First-principles data

Task: estimate the HISS result for silicon dangling bond with two Si neighbors and one O neighbor, near the interface between Si(001) and HfO₂ (0.4 Å into the Si from interface 1, the upper (001) face of Si against HfO2, total charge 0, reaction: Si• + H2S → Si-SH + H) (remark: one path at one site in one model; the bonds that change differ from those named; the released atom ends up bonded, not free; not checked against measurements).
Answer: energy of the transition state with respect to the neutral dangling bond plus free H₂S 0.87 eV and final-state energy relative to the isolated neutral dangling bond and gas-phase H₂S 0.38 eV